tetragonal SrPd$_4$Bi$_2$ [I4/mcm] / PET-OMat-S (machine-learned potential) / second-order elastic constant C$_{44}$ 13.99 GPa / Hill-averaged Poisson ratio 0.421